[r2SCAN molecular dynamics] reconstructed bare monoclinic HfO2(001) with O then replaced by 2 Br at 0.9 per nm², recoil ejection of HfBr from the surface, kick along the outward normal to the group HfBr as a whole with ligands that it shared with its neighbours, which has 4 Hf-O and 1 Hf-Br bonds to the surface and whose Hf lies 1.93 Å below the highest atom, 1.06 nm² cell at 0 K, one trajectory after a recoil of 22.05 eV, the departing fragment being the kicked atoms with any ligands that hung on them, less any that have broken away: force pulling the departing fragment back (at 14.1 fs) = 5.37 eV/Å, force pulling the departing fragment back (at 27.67 fs) = 5.69 eV/Å, force pulling the departing fragment back (at 41.62 fs) = 5.91 eV/Å, force pulling the departing fragment back (at 58.37 fs) = 5.69 eV/Å, force pulling the departing fragment back (at 74.09 fs) = 4.88 eV/Å, force pulling the departing fragment back (at 94.82 fs) = 2.91 eV/Å
[r2SCAN molecular dynamics] α-quartz SiO2(0001) + 4.9 HF nm⁻² (added to the bare, siloxane-closed surface), recoil ejection of Si(OH)2 from the surface, single-trajectory MD, 19.47 eV recoil of the whole Si(OH)2 group along the outward surface normal, 2 Si-O bonds to the surface, Si 1.32 Å below the highest atom, 1.44 nm² cell, 0 K, departing fragment including ligands taken along by the kicked atoms and excluding any that broke off: force pulling the departing fragment back (at 110.17 fs) = 0.68 eV/Å, force pulling the departing fragment back (at 140.72 fs) = 2.29 eV/Å, force pulling the departing fragment back (at 176.39 fs) = -3.84 eV/Å
[r2SCAN molecular dynamics] Si(111), with one H on each top Si atom, then modified (added HCl: 3.5 per nm²), recoil ejection of Cl from the surface, kick along the outward normal to the Cl atom, which has 1 Cl-Si bond to the surface and is outermost, 1.15 nm² cell at 0 K, one trajectory after a recoil of 4.271 eV, the departing fragment being the kicked atoms with any ligands that hung on them, less any that have broken away: force pulling the departing fragment back (at 10.65 fs) = 1.92 eV/Å, force pulling the departing fragment back (at 23.34 fs) = 2.45 eV/Å, force pulling the departing fragment back (at 38.74 fs) = 2.64 eV/Å, force pulling the departing fragment back (at 71.74 fs) = 0.72 eV/Å, force pulling the departing fragment back (at 124.54 fs) = 1.43 eV/Å, force pulling the departing fragment back (at 210.34 fs) = -0.90 eV/Å